Calculated properties

At the r²SCAN level, Na2Ti3N4 (space group No. 164) shows a shear modulus of 40 GPa and a Young's modulus of 107 GPa. At the r2SCAN+rVV10 level, Ti2RuO7 (space group No. 14) (remark: the magnetic order is undecided) shows a largest atomic moment of 0.20 μB, a magnetisation of 0.00 T, a size of the spin polarisation at Fermi level of 0.00 % and a lead of parallel spins over the best other order of 0.0 meV per magnetic atom. At the r²SCAN level, CoZn2Si (space group P21) shows a volume of 12.3 Å³/atom. According to r2SCAN+U, SrAcFeReO6 (space group No. 123) has a bulk modulus of 182 GPa. According to r2SCAN+rVV10, Mn3(P2S6)S (space group No. 156) has a magnetisation with spins free to turn of 0.00 T and a net moment per magnetic atom with spins free to turn of 0.00 μB. According to r²SCAN, Ge3O5 (space group No. 59) has a net moment of 0.00 μB/atom. According to r2SCAN+rVV10, Ti2SiO6 (space group No. 62) has an energy of formation of -3.21 eV/atom. At the r2SCAN+rVV10 level, YCu5O4 (space group No. 13) shows an energy of formation of -1.32 eV/atom.